- amorphous indium-zinc oxide (1:5 In:Zn), Zn atom (with a share of the trapped electrons; neighbours O at 1.97, 1.98 and 2.00 Å; nearest metal In at 2.80 Å; 4.17 Å from the defect) at interstitial H (charge -1; as a hydroxyl; nearest metals Zn at 2.4 Å, Zn at 2.4 Å, Zn at 2.6 Å, Zn at 2.8 Å and Zn at 2.9 Å): LAK on r²SCAN geometries (remark: such values missed their lab check; a learned potential made the glass; it may ionize in a larger cell; metals trap two of the electrons, and in HSE06 such forms are almost never as stable as charge +1; includes a lasting rearrangement of the glass) quadrupole coupling C_Q of ⁶⁷Zn 16.3 MHz, field-gradient asymmetry η 0.63
- wurtzite AlN with 33.3% Mg and 16.7% Ta on the cation sublattice, stress-free, one quasi-random Al24Mg16Ta8N48 cell, lowest unconstrained path found for polarization reversal in 48 formula units: r²SCAN+rVV10 (remark: the saddle is unconfirmed) volume per cation site (at the transition state) 22.60 Å³, c/a ratio (at the transition state) 1.397, calculated band gap (at the transition state) 1.84 eV
- bare Mo(110), reaction SiH4 → SiH3* + H* (dissociative adsorption), 1.12 nm² cell: rev-vdW-DF2//r²SCAN+rVV10 (remark: r2SCAN+rVV10 missed its lab check on barriers) activation barrier (from the adsorbed state) 0.00 eV, transition-state energy (relative to the separated reactants) -2.44 eV, reverse barrier 0.35 eV
- the aqueous cleavage of the Si-O bond of Si(OSiH3)F2-OSiH3 (a cluster model of SiO2) by H2SO4, 3 further explicit waters, etchant at 1 mol/L, its parts already together, associative path: ωB97M-V/C-PCM//B3LYP-D4 (remark: this method missed its lab check; the change with temperature is unreliable) log10 of the Eyring rate per bond in s⁻¹ (80 °C, 1 mol/L of preassociated etchant) 0.3, log10 of the Eyring rate per bond in s⁻¹ (160 °C, 1 mol/L of preassociated etchant) 0.6
- nitrogen substituting for oxygen in amorphous indium gallium zinc oxide (In:Ga:Zn = 4:1:1), at an O site originally bonded to In at 2.05 Å, In at 2.18 Å, In at 2.26 Å, In at 2.46 Å: HISS (remark: a learned potential made the glass; not checked against measurements, and a related check on crystals missed; a single hole may be bound too weakly; one site in one model) effective correlation energy U 0.78 eV
- gas-phase reaction MoOF4 + Si(OOH)(OSiH3)3 → MoO(OOSi(OSiH3)3)F3 + HF, second reactant: a molecular model of a hydroperoxide; surface modeled: silica: transition-state theory with Eckart tunneling on ωB97M-V//ωB97X-D3(BJ) (remark: not checked against measurements; another of the model's groups binds in the highest saddle, which may lie too low) log10 of the rate constant in cm³ molecule⁻¹ s⁻¹ (100 °C, high-pressure limit) -21.0, log10 of the rate constant in cm³ molecule⁻¹ s⁻¹ (200 °C, high-pressure limit) -20.1, log10 of the rate constant in cm³ molecule⁻¹ s⁻¹ (300 °C, high-pressure limit) -19.6, log10 of the rate constant in cm³ molecule⁻¹ s⁻¹ (400 °C, high-pressure limit) -19.1
- methylated a-SiO₂ (SiOCH model) with 2.8 Si-CH₃ and 1.4 OH per nm², reaction O-H* + SiMe3(OMe) → O-SiMe3* + MeOH (SiMe3(OMe) = methoxytrimethylsilane), 1.45 nm² cell, gas at 10 Pa: transition-state theory on ωB97M-V//r²SCAN+rVV10 (remark: r2SCAN+rVV10 missed its lab check on sticking probabilities; one patch of a glass that a learned potential made; the slab may have a lower form) Arrhenius activation energy of the reaction from the adsorbed state (250 °C) 1.41 eV, log10 of the rate constant of the reaction from the adsorbed state in s⁻¹ (250 °C) -1.9, log10 of the reverse rate constant in s⁻¹ (250 °C) -2.8, log10 of the reaction probability per collision (250 °C) -12.3
- gaseous HfCl2(NEt2)⁺, singlet, rearranged, cation of: dichloro(diethylamido)hafnium: ωB97X-D3(BJ) zero-point energy 3.857 eV
- gas-phase electron-impact dissociative ionization SnH + e⁻ → H⁺ + Sn + 2e⁻: r²SCAN-D4//ωB97X-D3(BJ) (remark: not checked against measurements; an atom's spin-orbit lowering may be too small) thermochemical threshold energy at 0 K 16.14 eV
- the gas-phase dissociative ionization e⁻ + Sb(NMe2)3 → Sb(NMe2)2⁺ + NMe2 + 2 e⁻: B2GP-PLYP-D3(BJ)//ωB97X-D3(BJ) (remark: not checked against measurements) thermochemical threshold energy at 0 K 8.24 eV
- cluster of 5 cobalt atoms on the ruthenium (0001) surface with a quarter monolayer of oxygen ordered (2×2) in hcp hollow sites, lowest form found, unreacted with the surface: r²SCAN+rVV10 (remark: this method missed its lab check; rests on an intact structure that is metastable against reacting with the surface; the slab's magnetism may be an artefact; the reference is hcp Co, though this method puts fcc lower) energy per atom relative to the bulk metal 0.90 eV
- interstitial H in amorphous In-Ga-Zn-O with an In:Ga:Zn atomic ratio of 3:1:1, 168-atom sample no. 3, Fermi level at the conduction band minimum, against ½H2: DD-PBE0 (remark: a learned potential made the glass; not checked against measurements; includes a lasting rearrangement of the glass) formation energy at the most stable site (charge -1, as a hydroxyl beside two trapped electrons) -0.16 eV
- reaction SiC* → C* + Si* on Co/Si-terminated CoSi(100): harmonic transition-state theory on rev-vdW-DF2 (remark: this method missed its lab check on barriers; the surface itself rearranges) log10 of the backward rate constant in s⁻¹ (300 °C, per site at unit coverages) 9.9
- (0001)-oriented wurtzite Al₀.₇₅Sc₀.₂₅N between shorted (111)-oriented chromium electrodes, 8 cation planes thick, ordered alloy with zigzag chains of the rarer cation, bcc Cr strained to fit the film, abrupt single-domain model: r²SCAN+rVV10 (remark: not checked against measurements; the electrode is strained by up to 7.1%; an electrode reconstructed) out-of-plane zero-field polarization of the structure in the film's middle (counted from the layered hexagonal structure) 116.3 μC/cm², out-of-plane strain in the film's middle (relative to the bulk at the same in-plane lattice) -0.2 %
- adsorption system of RuO₄ on hydroxylated ZrO₂(1̄11) (monoclinic phase), 4.5 bridging OH nm^-2, coverage 0.75 per nm², intact: RPA+rSE@PBEsol//r²SCAN+rVV10 (remark: not checked against measurements; a bond of the surface opens) adsorption energy (negative if bound) -1.52 eV
- CH₃C* → CH₂C* + H* on the Si-terminated C54-TiSi₂(111) surface: harmonic transition-state theory on RPBE//rev-vdW-DF2 log10 of the forward rate constant in s⁻¹ (200 °C) 5.4, log10 of the forward rate constant in s⁻¹ (300 °C) 6.6, log10 of the forward rate constant in s⁻¹ (400 °C) 7.4, log10 of the backward rate constant in s⁻¹ (300 °C, per site at unit coverages) 9.1
- gaseous Al(MeCp), name: (methylcyclopentadienyl)aluminium: B2GP-PLYP-D3(BJ)//ωB97X-D3(BJ) (remark: not checked against measurements) vertical ionization energy 7.75 eV, adiabatic ionization energy 7.43 eV
- O vacancy with added Cl near the interface of orthorhombic Hf0.5Zr0.5O2(100) on amorphous SiO2, 0.7 Å into the orthorhombic Hf0.5Zr0.5O2 from interface 1: DFT (r2SCAN) (remark: one site in one model; shallow levels aren't counted) stable charge with the Fermi level at the VBM of orthorhombic Hf0.5Zr0.5O2 1 e, stable charge with the Fermi level at the CBM of orthorhombic Hf0.5Zr0.5O2 0.00 e
- β-phase PbF₂(111), reaction Pb* + 2 F* + CH3OH(g) → Pb vacancy + PbF(OCH3)(g) + HF(g) at a top Pb atom (originally bonded to 7 F), 1.35 nm² cell: ωB97M-V//r²SCAN+rVV10 (remark: r2SCAN+rVV10 missed its lab check on which materials etch; the vacancy's form may be peculiar to r2SCAN+rVV10) overall reaction energy per atom removed 3.35 eV
- wurtzite BeO (space group P63mc), P on Be's site, charge +3, no free-carrier scattering, 1e20 defects/cm³, averaged over directions: r²SCAN + T-matrix and Boltzmann transport (remark: this method missed its lab check on dopants that give free carriers; the defect's scattering is probably a little low) reduction of the lattice thermal conductivity at 300 K 60 %, added thermal resistivity at 300 K 4.2 m K/kW
- the reaction 3 Rh(acac)(CO)2(g) + 2 Si2H6(g) → Rh3Si4(s) + 3 CH3CCH(g) + 3 CH2CO(g) + 6 CO(g) + 9/2 H2(g) + 3 H2O(g), acac: acetylacetonate: RPBE//rev-vdW-DF2 (remark: this method missed its lab check, putting depositions too far uphill) electronic reaction energy 6.79 eV, reaction free energy with each gas at 1 bar (200 °C) -3.97 eV, reaction free energy with each gas at 1 bar (300 °C) -6.01 eV, reaction free energy with each gas at 1 bar (400 °C) -8.03 eV
- HfZrO4 (space group Pc), N on O's site, polar orthorhombic phase, Hf and Zr in alternate (001) planes, charge -1, on the O site with 2 Hf at 2.12 to 2.24 Å and 2 Zr at 2.15 to 2.26 Å, atom: Zr with 6 O at 2.08 to 2.29 Å and 1 N at 2.10 Å, 2.1 Å from the defect: PBEsol ΔSCF on r²SCAN geometries (remark: such values missed their lab check, which had only other elements) core-level Zr 3d binding-energy shift (relative to the perfect crystal) -0.66 eV
- clean NiAl(110), surface Ni atom (bonded to 6 Al and 3 Ni, and to S of the adsorbate; 0.1 Å below the adsorbate-free surface's top heavy atom; one of 2 alike) beside reacted COS (split into CO (on Ni) and S (on Al and Ni)), coverage 1.08 per nm²: PBEsol ΔSCF on r²SCAN+rVV10 geometries (remark: its lab check passed, but had no case like this; other products may be lower) core-level Ni 2p3/2 binding energy (from the Fermi level, calibrated to one measured line) 852.59 eV, core-level Ni 2p3/2 binding-energy shift (relative to the substrate's own line) -0.28 eV
- V_O–Al complex (2 Al in place of 2 Hf adjacent to the vacancy) near the HfO₂/In₂O₃ interface (both amorphous), 5.4 Å into the amorphous HfO2 from interface 1: hybrid DFT (HSE06) (remark: one site in one model; shallow levels aren't counted; includes a wider rearrangement of the stack) stable charge across the gap of amorphous In2O3 0.00 e
- a-InGaZnO₄ model prepared by cooling at 270 K/ps, In atom (bonded to 6 O; 3.86 Å from the defect) at an O vacancy (charge 0; the missing O was bonded to 1 In, 1 Ga and 2 Zn; nearest metals Ga at 1.5 Å, Zn at 1.8 Å, In at 2.3 Å, Zn at 2.6 Å and Ga at 3.4 Å): LAK on r²SCAN geometries (remark: such values missed their lab check, which had only other elements; a learned potential made the glass; the structure isn't a minimum in HSE06; includes a lasting rearrangement of the glass) quadrupole coupling C_Q of ¹¹⁵In 138 MHz
- the reaction MoOCl4* → MoOCl3* + Cl* on Si-terminated tetragonal MoSi2(112) precovered with 12.1 O per nm², 1.24 nm² cell: harmonic transition-state theory on r²SCAN+rVV10//rev-vdW-DF2 (remark: the same calculation in rev-vdW-DF2 missed its lab check on clean surfaces' barriers; the layer has a lower arrangement that the search missed; the surface itself rearranges; may include a further rebuilding of the surface; any barrier to entering the layer is left out) log10 of the reaction probability per collision from the gas (300 °C, if the layer doesn't block it) 0.0
- bare W(110) surface, reaction HfCl4 → HfCl3* + Cl* at a full inhibitor layer of butanoic acid (bound by nPrCOOH → C4H7O* + O* + ½ H2; 4.0 per nm²), less one molecule per cell,, 1.48 nm² cell, gas at 10 Pa: transition-state theory on optB88-vdW//r²SCAN+rVV10 (remark: not checked against measurements; from a constrained structure, not a true saddle; the inhibitors move aside, over an unknown barrier; the product can fall back, so it assumes a further step that takes 1 s; with estimated vibrations) log10 of the net rate per site in s⁻¹, ignoring competing reactions (150 °C) 3.4, log10 of the net rate per site in s⁻¹, ignoring competing reactions (250 °C) 2.9, log10 of the net rate per site in s⁻¹, ignoring competing reactions (350 °C) 2.5
- gas-phase reaction WBr5 + NH3 → WBr4(NH2) + HBr: transition-state theory on ωB97M-V//PBE0-D3(BJ) (remark: not checked against measurements; spin-orbit coupling is treated only roughly; the barrier from the reactants' complex may be much higher) log10 of the rate per molecule in s⁻¹ under 100 Pa of the co-reactant (200 °C) -0.9, log10 of the rate per molecule in s⁻¹ under 100 Pa of the co-reactant (300 °C) -0.3, log10 of the rate per molecule in s⁻¹ under 100 Pa of the co-reactant (400 °C) 0.1
- a-HfO₂ (6.7 OH/nm²), reaction Mo(C6H6)2 → Mo(C6H6)* + C6H6, 1.19 nm² cell: r²SCAN+rVV10 (remark: one patch of a glass that a learned potential made) length of the new Mo-O bond in the product 2.17 Å
- gas-phase silylation reaction TiBr₄ + SiHCl₃ → Ti(SiCl₃)Br₃ + HBr: transition-state theory with Eckart tunneling on r²SCAN-D4//ωB97X-D3(BJ) (remark: not checked against measurements) log10 of the rate constant in cm³ molecule⁻¹ s⁻¹ (100 °C, high-pressure limit) -41.9, log10 of the rate constant in cm³ molecule⁻¹ s⁻¹ (200 °C, high-pressure limit) -35.9, log10 of the rate constant in cm³ molecule⁻¹ s⁻¹ (300 °C, high-pressure limit) -32.0, log10 of the rate constant in cm³ molecule⁻¹ s⁻¹ (400 °C, high-pressure limit) -29.3
- HF attack on a Si(OSiH₃)₃-OSiH₃ cluster representing SiO₂ with Si–O bond rupture in aqueous medium, 3 further explicit waters, etchant at 1 mol/L, associative path: r²SCAN-D4/SMD//B3LYP-D4 (remark: this method missed its lab check; in ωB97M-V/SMD it lies below a neighboring minimum, so is no barrier from that side) Gibbs energy of the second transition state relative to the separated reactants (H transfer, 25 °C) 45.9 kJ/mol, Gibbs energy of the third transition state relative to the separated reactants (Si-O breaks, 25 °C) 53.5 kJ/mol
- rhombohedral GeTe, point defect Ag_Ge, in the growth that favours it most, with chemical potentials relative to the elements of -0.12 eV for Ag and -0.06 eV for Ge: r²SCAN+rVV10 with HSE06 band edges (remark: the defect may not keep this charge in a larger cell; not checked against measurements) formation energy with Fermi level at valence band top (charge -3) 2.15 eV